Within r2SCAN+rVV10, hexagonal La(0001) deposited on Cu3Al(001) is found to have a work of separation of 2.49 J/m^2, a shortest interfacial contact distance of 2.74 Å and a ΔΦ (La relative to Cu3Al) of -1.47 eV.

amorphous Zr0.9Y0.1O1.95 in contact with AlGaAs2 was studied in dielectric-dependent PBE0 (remark: a learned potential made the glass; this method failed its lab check), where its calculated E_g (insulator) equals 5.486 eV.

Within HSE06, H as an interstitial at the interface of Pd(001) on GaAs(001) (1.56×10¹⁴ per cm²) (remark: a coarse k-mesh; an idealized interface; the same calculation in r2SCAN failed its lab check on Si and Ge) is found to have an electron barrier change due to interface doping, Φ_Bn(doped) − Φ_Bn(clean) of 0.00 eV.

Within r2SCAN+rVV10, LuIr2(110) deposited on AlN(11-20) is found to have a shortest interfacial contact distance of 2.15 Å and a dipole potential step across the interface of 0.34 eV.